LDA predicts that the neutral B_i defect in cubic lanthanum hexaboride (Pm-3m) (28-atom simulation cell, B-rich chemical potentials) (remark: doubtful: it includes the strain energy of another functional's geometry) has a defect formation energy of 3.86 eV.

TPSS gives the Si_B defect in KBBF (KBe2BO3F2) (R32) (on 1 of 4 sublattice sites) a net spin magnetization integrated over the cell of 1 Bohr magnetons and a largest on-site spin moment of 0.260 Bohr magnetons.